Simulation summary

## IrCu2 (P-3m1, trigonal)
DFT (r2SCAN) results
density of states N(E) averaged over approximately EF ± 0.2 eV: 0.667 states/eV per atom

## RhIrO4 (Pmn21, orthorhombic)
DFT (r2SCAN) results
density of states N(E) averaged over approximately EF ± 0.4 eV: 0.496 states/eV per atom

## Cu3PS2Se2 (C2, monoclinic), [100]–[010] shear strain: +6.75%
PET-OMat-S (machine-learned potential) results
remark: without LO-TO splitting
highest-frequency Γ mode without LO–TO splitting: 426 cm⁻¹

## CaMg2Sb2 (P-3m1, trigonal), uniaxial [1-100] strain of +1.2%
DFT (PBE) results
computed lowest direct bandgap: 1.291 eV

## Li16Ta2N8O (R-3, rhombohedral), (0001) in-plane biaxial strain of +1.5%, no out-of-plane cell relaxation
DFT (PBE) results
computed band gap Eg: 3.4 eV

## Ti6BSn2 (P-62m, hexagonal)
PET-OMat-S (machine-learned potential) results
cell volume per atom: 17 Å3/atom

## Fe2Pt3Ni3 (P4mm, tetragonal), +2% uniaxial deformation along [001], cell otherwise fixed
DFT (PBEsol) results
density of states N(E) averaged over approximately EF ± 0.2 eV: 0.852 states/eV per atom
spin polarization near EF: -55.24 %
largest local magnetic moment (spin contribution): 3.093 μB
ΔE vs. the undeformed cell: 3.873 meV/atom

## ordered Ge0.75Si0.25 (R-3m, rhombohedral), [11-20]–[1-100] shear strain: +3%
GFN1-xTB (tight binding) results
ΔE vs. the undeformed cell: 2.599 meV/atom
shear stress σs: 1.168 GPa